Calculated properties

Al$_2$B$_3$N$_4$P in #44, [001], [100] shear strain component = +2.25%; PBE (remark: doubtful); hole mass (harmonic mean over directions) 0.418 m_e
In4SeS3 in P1, +1.5% biaxial strain in the (001) plane; r2SCAN+D3(BJ); hole mass (harmonic mean over directions) 0.409 m_e; energy relative to the unstrained cell 1.876 meV/atom; mean in-plane stress, positive in tension 0.848 GPa
Cd2HgZnS4 in P3m1, +1.6% biaxial strain in the (0001) plane; TPSS; hole mass (harmonic mean over directions) 0.300 m_e
molybdenum disulfide, two-dimensional structure, uniaxially strained by +1.5% along a shortest lattice vector; GFN1-xTB (tight binding); hole mass (harmonic mean over directions) 1.103 m_e; energy relative to the unstrained cell 1.656 meV/atom; uniaxial stress, positive in tension 1.115 N/m
ordered Sc$_{0.75}$Al$_{0.25}$N in #215; PBEsol; hole mass (harmonic mean over directions) 1.929 m_e
ordered Hf$_{0.5}$Zr$_{0.5}$O$_2$ in #12; PBE (remark: doubtful); hole mass (harmonic mean over directions) 5.144 m_e
Al$_3$P$_2$As in #9; PBEsol; hole mass (harmonic mean over directions) 0.312 m_e; shear modulus (Hill average) 43.65 GPa; Young's modulus (Hill average) 111.2 GPa
PbMgSeTe in #160; PBEsol; hole mass (harmonic mean over directions) 0.274 m_e
ZrGe5N8 in R-3m; r2SCAN; hole mass (harmonic mean over directions) 0.447 m_e
ordered Zr$_{0.25}$Ti$_{0.75}$O$_2$ in #21, +1.5% [001] uniaxial strain; LDA (remark: doubtful); hole mass (harmonic mean over directions) 2.329 m_e
Mg2GeSiN4 in Pc; PBE; hole mass (harmonic mean over directions) 1.496 m_e
K$_2$GeAs$_2$ in #72, +2% (001) biaxial strain; PBEsol; hole mass (harmonic mean over directions) 0.963 m_e; energy relative to the unstrained cell 2.939 meV/atom; mean in-plane stress, positive in tension 0.900 GPa
ordered In$_{0.75}$Al$_{0.25}$P in #160, in the In$_3$AlAs$_4$ lattice; PBEsol; hole mass (harmonic mean over directions) 0.097 m_e
ScInAl2S6 in R3; PBEsol; hole mass (harmonic mean over directions) 1.002 m_e; shear modulus (Hill average) 39.48 GPa; Young's modulus (Hill average) 103.6 GPa; elastic constant C11 147.2 GPa; elastic constant C12 69.83 GPa
ScIn$_3$Al$_2$N$_6$ in #156; LDA; hole mass (harmonic mean over directions) 0.562 m_e
alpha-cristobalite SiO2 in P41212, +2.4% uniaxial strain along [100]; PBE; hole mass (harmonic mean over directions) 1.663 m_e